{"compound": "tetragonal MgEr2Ge2", "space_group": "P4/mbm", "method": "r2SCAN with spin–orbit coupling", "remark": "The undoped crystal's own electrons and holes change the coefficient by 10 μV/K or more up to 10²¹ per cm³ at 300 K, up to 10²¹ at 600 K and up to 10²¹ at 900 K, and the second set's often at heavier doping and lower temperature too. Those values hang on the overlap, and on giving electrons and holes the same relaxation time. r2SCAN can close a real gap. In the DFT code and without spin-orbit coupling, HSE06 gives these bands no gap", "a-axis electrical conductivity per relaxation time σ/τ of the undoped material at 300 K [×10¹⁸ per Ω m s]": 120, "a-axis electrical conductivity per relaxation time σ/τ of the undoped material at 600 K [×10¹⁸ per Ω m s]": 120, "a-axis electrical conductivity per relaxation time σ/τ of the undoped material at 900 K [×10¹⁸ per Ω m s]": 120, "ratio of c-axis electrical conductivity to relaxation time at 300 K without doping [×10¹⁸ per Ω m s]": 230, "ratio of c-axis electrical conductivity to relaxation time at 600 K without doping [×10¹⁸ per Ω m s]": 230, "ratio of c-axis electrical conductivity to relaxation time at 900 K without doping [×10¹⁸ per Ω m s]": 230}
{"compound": "rhombohedral Zn5Se4S", "space_group": "R3m", "method": "r2SCAN", "frequency of the highest polar LO mode [1/cm]": 329}
{"compound": "B1 cadmium(II) selenide", "method": "r2SCAN", "remark": "has imaginary modes", "most negative phonon frequency [1/cm]": -48}
{"compound": "monoclinic silver metaborate", "space_group": "Cc", "method": "r2SCAN", "average LO phonon energy [meV]": 38}
{"compound": "tetragonal Ir2BaP2", "space_group": "I4/mmm", "method": "r2SCAN", "mean Ba on-site force constant [N/m]": 52, "mean Ir on-site force constant [N/m]": 253, "mean P on-site force constant [N/m]": 177}
{"compound": "hexagonal tantalum heminitride", "space_group": "P-31m", "method": "PBEsol with spin–orbit coupling", "⟨v_F²⟩^(1/2) [×10⁶ m/s]": 0.48, "logarithmic average phonon frequency ω_log [meV]": 17, "Allen–Dynes root-mean-square phonon frequency ω2 [meV]": 27, "EPC constant λ × second moment of the phonon energy ⟨ω²⟩ [meV²]": 280, "phonon energy at which the cumulative electron-phonon coupling λ(ω) reaches half its total [meV]": 16, "high-energy cut-off of the phonon spectrum [meV]": 79}
{"compound": "CsMnBr3", "space_group": "P63/mmc", "method": "r2SCAN+U+rVV10", "net spin moment [Bohr magnetons per atom]": 0.0}
{"compound": "Ca3AlSb3", "space_group": "Pnma", "method": "r2SCAN+rVV10", "mean vibrational wavenumber of the Ca sublattice [1/cm]": 157, "mean vibrational wavenumber of the Al sublattice [1/cm]": 248, "mean vibrational wavenumber of the Sb sublattice [1/cm]": 104}
{"compound": "trigonal Mo2ScAgO8", "space_group": "P-3m1", "method": "r2SCAN", "remark": "has imaginary modes", "most negative phonon frequency [1/cm]": -41, "max. phonon frequency [1/cm]": 983, "maximum ωLO(Γ) [1/cm]": 981}
{"compound": "monoclinic ErNaO2", "space_group": "C2/c", "system": "600 K", "method": "r2SCAN", "a-axis phonon thermal conductivity κph [W/m-K]": 2.6, "lattice thermal conductivity along [010] [W/m-K]": 2.6, "lattice thermal conductivity along [001] [W/m-K]": 3.2}
{"compound": "monoclinic FeHC5O4", "space_group": "C2/m", "method": "HSE06", "high-frequency dielectric constant": 3.72, "RI": 1.93, "birefringence magnitude": 0.489, "normal-incidence reflectance below the band gap": 0.100, "electronic polarizability [Å³ per formula unit]": 12.6}
{"compound": "CdI2-type rhodium ditelluride", "method": "r2SCAN+rVV10", "mean vibrational wavenumber of the Rh sublattice [1/cm]": 153, "mean vibrational wavenumber of the Te sublattice [1/cm]": 115}
{"compound": "CaTi2O4", "space_group": "Cmcm", "method": "PBEsol+U", "high-frequency dielectric constant": 4.86, "ε_ion": 12.7, "RI": 2.21, "birefringence magnitude": 0.011, "normal-incidence reflectance below the band gap": 0.141, "electronic polarizability [Å³ per formula unit]": 10.4}
{"compound": "tetragonal BeMgS2", "space_group": "I-42d", "method": "r2SCAN", "high-frequency dielectric constant": 4.36, "ε_ion": 2.83, "RI": 2.09, "birefringence magnitude": 0.002, "normal-incidence reflectance below the band gap": 0.124, "electronic polarizability [Å³ per formula unit]": 9.16}
{"compound": "KH", "space_group": "Fm-3m", "system": "holes", "method": "r2SCAN with spin–orbit coupling", "maximum S²σ/τ at 300 K [×10¹⁰ W/(m K² s)]": 54, "maximum S²σ/τ at 600 K [×10¹⁰ W/(m K² s)]": 85, "maximum S²σ/τ at 900 K [×10¹⁰ W/(m K² s)]": 92}
{"compound": "tetragonal CaCs2F4", "space_group": "I4/mmm", "method": "HSE06", "high-frequency dielectric constant": 2.18, "RI": 1.48, "birefringence magnitude": 0.005, "normal-incidence reflectance below the band gap": 0.037, "electronic polarizability [Å³ per formula unit]": 10.1}